Simulation summary

tetragonal SrAgTeF [P4/nmm, no. 129], (101)-oriented surface, Te termination above AgF / r2SCAN meta-GGA / energy of occupied surface states above the valence band maximum 0.87 eV / average surface stress (f_xx + f_yy)/2 (positive in tension) 0.1 N/m
BaLaAlO4 [P212121], (001) surface, ending in La over O / r2SCAN meta-GGA / energy of occupied surface states above the valence band maximum 0.15 eV / surface LUMO depth below the bulk conduction band minimum 1.32 eV / average surface stress (f_xx + f_yy)/2 (positive in tension) -0.3 N/m
Ba2ZnTeO6 [Fm-3m], (100) surface, ending in half a plane of Ba over O / r2SCAN meta-GGA / energy of occupied surface states above the valence band maximum 0.32 eV / average surface stress (f_xx + f_yy)/2 (positive in tension) 2.7 N/m
monoclinic LiPrO2 [P21/c, no. 14], (001)-oriented surface, O termination above LiPrO / r2SCAN meta-GGA (remark: 4f levels left out) / energy of occupied surface states above the valence band maximum 0.35 eV / average surface stress (f_xx + f_yy)/2 (positive in tension) -0.3 N/m